{"formula": "ScTa4Fe5 (110) surface", "sg": "No. 123", "case": "6.4 Å thin film", "xc": "PET-OMat-S (machine-learned potential)", "surface energy [J/m2]": 2.2}
{"formula": "W2RuNi", "sg": "I4/mmm", "case": "(100) surface, 5.7 Å film", "xc": "DFT-r2SCAN", "surface energy [J/m2]": 3.4}
{"formula": "InAl3P2Sb2", "sg": "R3m", "case": "(11-20) surface, 8.4 Å film", "xc": "PBEsol+D3", "remark": "doubtful: it includes the strain energy of another functional's geometry", "surface energy [J/m2]": 0.8}
{"formula": "L12 TaIr3 (311) surface", "sg": "No. 221", "case": "7.0 Å thin film", "xc": "DFT-r2SCAN", "surface energy [J/m2]": 3.6}
{"formula": "Pt4Pd5Zn4 (110) surface", "sg": "No. 87", "case": "6.8 Å thin film", "xc": "DFT-PBEsol", "surface energy [J/m2]": 2.0}
{"formula": "Sc3PdGe3", "sg": "C2/m", "case": "(100) surface, 9.5 Å film", "xc": "r²SCAN+rVV10", "surface energy [J/m2]": 1.7}
{"formula": "Ca2YGa6 (10-10) surface", "sg": "No. 191", "case": "12.7 Å thin film", "xc": "DFT-HSE06", "remark": "doubtful: it includes the strain energy of another functional's geometry", "surface energy [J/m2]": 0.9}
{"formula": "Pd2Ni3GeSi3 (010) surface", "sg": "No. 38", "case": "10.7 Å thin film", "xc": "HSEsol", "remark": "doubtful: it includes the strain energy of another functional's geometry", "surface energy [J/m2]": 1.6}
{"formula": "MgPb3S3Se (010) surface", "sg": "No. 8", "case": "8.2 Å thin film", "xc": "DFT-HSE06", "surface energy [J/m2]": 0.3}
{"formula": "ScCoP (010) surface", "sg": "No. 62", "case": "5.6 Å thin film", "xc": "r²SCAN+rVV10", "surface energy [J/m2]": 2.4}
{"formula": "ordered PbSe0.6Te0.4 (010) surface", "sg": "No. 71", "case": "9.4 Å thin film", "xc": "DFT-r2SCAN", "surface energy [J/m2]": 0.2}
{"formula": "Ca3La4 (101) surface", "sg": "No. 139", "case": "7.4 Å thin film", "xc": "DFT-r2SCAN", "surface energy [J/m2]": 0.7}
{"formula": "Sc5Ag4Zn (110) surface", "sg": "No. 123", "case": "9.5 Å thin film", "xc": "PET-OMAD-S (machine-learned potential)", "surface energy [J/m2]": 1.2}
{"formula": "Pd5Zn2Al (100) surface", "sg": "No. 139", "case": "4.0 Å thin film", "xc": "DFT-PBEsol", "surface energy [J/m2]": 1.6}
{"formula": "MgCd2Te3 (010) surface", "sg": "No. 9", "case": "20.6 Å thin film", "xc": "PET-MAD-S 1.6 (machine-learned potential)", "surface energy [J/m2]": 0.3}
{"formula": "Sr3AsBi (100) surface", "sg": "No. 59", "case": "7.2 Å thin film", "xc": "PET-MAD-S 1.6 (machine-learned potential)", "surface energy [J/m2]": 0.7}